Computed values

compound; system; functional; remark; transition-state energy relative to the gas-phase reactant [eV]
HCHO* → CH2* + O* on Ru(0001) with 1.9 nm⁻² of preadsorbed 1,3-cyclohexadiene; 1.59 nm² cell, chd: 1,3-cyclohexadiene; optB88-vdW//rev-vdW-DF2; "the same calculation in rev-vdW-DF2 missed its lab check on clean surfaces' barriers; any barrier to entering the layer is left out"; -0.52
reaction N2H4* → 2 NH2* on Ir(211) precovered with 1.6 (MeCp) per nm²; 1.82 nm² cell; rev-vdW-DF2; "this method missed its lab check on clean surfaces' barriers; any barrier to entering the layer is left out"; -1.46
dissociation of adsorbed Si2H6 into 2 adsorbed SiH3 on Mo(110) at a Cp precoverage of 2.3 nm⁻²; 1.75 nm² cell; rev-vdW-DF2; "this method missed its lab check on clean surfaces' barriers; the path may rise further; any barrier to entering the layer is left out; only an estimate, as no saddle converged; the top lies below the separated reactants or products"; -0.43
the reaction Rh(acac)3* → Rh(acac)2* + acac* on Rh(111) precovered with 0.6 acac per nm²; 1.57 nm² cell, acac: acetylacetonate; rev-vdW-DF2; "this method missed its lab check on clean surfaces' barriers; any barrier to entering the layer is left out; an earlier saddle may be higher"; -0.96